Crystal; System; Theory; Remark; Result
gaseous Co(CO)(NO)(PF3); name: carbonyl(nitrosyl)(trifluorophosphine)cobalt; ωB97M-V//ωB97X-D3(BJ); spin-contaminated; "change in the cation's energy on relaxing from the neutral's geometry -0.69 eV; change in the anion's energy on relaxing from the neutral's geometry -0.55 eV"
gaseous Ir(Me-amd)(CO)2; name: dicarbonyl(N,N'-dimethylacetamidinato)iridium; ωB97M-V//ωB97X-D3(BJ); -; change in the cation's energy on relaxing from the neutral's geometry -0.25 eV
gaseous Ru(C2H4)(CO)4; name: tetracarbonyl(ethylene)ruthenium; ωB97M-V//ωB97X-D3(BJ); -; change in the cation's energy on relaxing from the neutral's geometry -0.92 eV
gaseous GeF2Br; name: bromodifluorogermyl radical; ωB97M-V//ωB97X-D3(BJ); -; "change in the cation's energy on relaxing from the neutral's geometry -1.21 eV; change in the anion's energy on relaxing from the neutral's geometry -0.84 eV"
gaseous NbOF; name: fluorooxoniobium; ωB97M-V//ωB97X-D3(BJ); -; change in the cation's energy on relaxing from the neutral's geometry -0.11 eV
gaseous SiFClBr; name: bromochlorofluorosilyl radical; ωB97M-V//ωB97X-D3(BJ); -; "change in the cation's energy on relaxing from the neutral's geometry -1.31 eV; change in the anion's energy on relaxing from the neutral's geometry -0.99 eV"
gaseous PH2(SiH3); name: (silyl)phosphine; ωB97M-V//ωB97X-D3(BJ); -; change in the cation's energy on relaxing from the neutral's geometry -0.85 eV
gaseous SnF3(NH2); name: amidotrifluorotin; ωB97M-V//ωB97X-D3(BJ); -; "change in the cation's energy on relaxing from the neutral's geometry -1.02 eV; change in the anion's energy on relaxing from the neutral's geometry -1.12 eV"
gaseous Si(OH)(OEt)2; name: diethoxo(hydroxo)silicon; ωB97M-V//ωB97X-D3(BJ); -; "change in the cation's energy on relaxing from the neutral's geometry -1.60 eV; change in the anion's energy on relaxing from the neutral's geometry -0.95 eV"
gaseous InMe(SH); name: methyl(sulfanyl)indium; ωB97M-V//ωB97X-D3(BJ); -; "change in the cation's energy on relaxing from the neutral's geometry -0.99 eV; change in the anion's energy on relaxing from the neutral's geometry -0.44 eV"
gaseous IrCl2Br; name: bromodichloroiridium; ωB97M-V//ωB97X-D3(BJ); a ground state's spin is unsure; "change in the cation's energy on relaxing from the neutral's geometry -0.10 eV; change in the anion's energy on relaxing from the neutral's geometry -0.29 eV"
gaseous AsH; name: arsenic monohydride; ωB97M-V//ωB97X-D3(BJ); -; "change in the cation's energy on relaxing from the neutral's geometry 0.00 eV; change in the anion's energy on relaxing from the neutral's geometry 0.00 eV"
gaseous Hf(NMe2)2(NEtMe); name: bis(dimethylamido)(ethylmethylamido)hafnium; ωB97M-V//ωB97X-D3(BJ); -; change in the cation's energy on relaxing from the neutral's geometry -0.23 eV
gaseous MoOS; name: oxosulfidomolybdenum; ωB97M-V//ωB97X-D3(BJ); -; "change in the cation's energy on relaxing from the neutral's geometry -0.17 eV; change in the anion's energy on relaxing from the neutral's geometry -0.28 eV"
gaseous Lu(OH)3; name: trihydroxolutetium; ωB97M-V//ωB97X-D3(BJ); -; "change in the cation's energy on relaxing from the neutral's geometry -0.64 eV; change in the anion's energy on relaxing from the neutral's geometry -0.23 eV"
gaseous RhI2; name: rhodium diiodide; ωB97M-V//ωB97X-D3(BJ); a ground state's spin is unsure; "change in the cation's energy on relaxing from the neutral's geometry (the cation is rearranged) -0.53 eV; change in the anion's energy on relaxing from the neutral's geometry -0.12 eV"
gaseous Mn(O2CH); name: (formato)manganese; ωB97M-V//ωB97X-D3(BJ); -; "change in the cation's energy on relaxing from the neutral's geometry -0.23 eV; change in the anion's energy on relaxing from the neutral's geometry -0.10 eV"
gaseous Si(NH2)(NMe2); name: amido(dimethylamido)silicon; ωB97M-V//ωB97X-D3(BJ); -; change in the cation's energy on relaxing from the neutral's geometry -0.57 eV
gaseous In(dmae); name: (2-dimethylaminoethoxo)indium; ωB97M-V//ωB97X-D3(BJ); -; change in the cation's energy on relaxing from the neutral's geometry -0.24 eV
gaseous TiFCl3; name: trichlorofluorotitanium; ωB97M-V//ωB97X-D3(BJ); -; "change in the cation's energy on relaxing from the neutral's geometry -0.49 eV; change in the anion's energy on relaxing from the neutral's geometry -0.63 eV"
gaseous Hf(OMe)3(SMe); name: (methanethiolato)trimethoxohafnium; ωB97M-V//ωB97X-D3(BJ); -; change in the cation's energy on relaxing from the neutral's geometry -0.47 eV
gaseous IrCl2(OH); name: dichloro(hydroxo)iridium; ωB97M-V//ωB97X-D3(BJ); a ground state's spin is unsure; "change in the cation's energy on relaxing from the neutral's geometry -0.20 eV; change in the anion's energy on relaxing from the neutral's geometry -0.93 eV"
gaseous RhI; name: rhodium monoiodide; ωB97M-V//ωB97X-D3(BJ); a ground state's spin is unsure; change in the cation's energy on relaxing from the neutral's geometry 0.01 eV
gaseous Y(NH2); name: amidoyttrium; ωB97M-V//ωB97X-D3(BJ); -; change in the cation's energy on relaxing from the neutral's geometry -0.03 eV
gaseous ZrBr; name: zirconium monobromide; ωB97M-V//ωB97X-D3(BJ); a ground state's spin is unsure; "change in the cation's energy on relaxing from the neutral's geometry -0.11 eV; change in the anion's energy on relaxing from the neutral's geometry -0.06 eV"
gaseous RuH2F; name: fluorodihydridoruthenium; ωB97M-V//ωB97X-D3(BJ); a species has a lower, rearranged form; "change in the cation's energy on relaxing from the neutral's geometry (the cation is rearranged) -1.03 eV; change in the anion's energy on relaxing from the neutral's geometry -0.65 eV"
gaseous BCl(NH2)2; name: diaminochloroborane; ωB97M-V//ωB97X-D3(BJ); -; change in the cation's energy on relaxing from the neutral's geometry -0.15 eV
gaseous CFClBr; name: bromochlorofluoromethyl radical; ωB97M-V//ωB97X-D3(BJ); -; "change in the cation's energy on relaxing from the neutral's geometry -0.97 eV; change in the anion's energy on relaxing from the neutral's geometry -1.35 eV"
gaseous FeCl; name: iron monochloride; ωB97M-V//ωB97X-D3(BJ); a ground state's spin is unsure; "change in the cation's energy on relaxing from the neutral's geometry -0.15 eV; change in the anion's energy on relaxing from the neutral's geometry -0.04 eV"
gaseous Ni(MeCp)H; name: hydrido(methylcyclopentadienyl)nickel; ωB97M-V//ωB97X-D3(BJ); spin-contaminated; change in the cation's energy on relaxing from the neutral's geometry -0.48 eV
gaseous NiH; name: nickel monohydride; ωB97M-V//ωB97X-D3(BJ); -; change in the cation's energy on relaxing from the neutral's geometry 0.00 eV
gaseous HfMeF3; name: trifluoro(methyl)hafnium; ωB97M-V//ωB97X-D3(BJ); -; change in the cation's energy on relaxing from the neutral's geometry -0.92 eV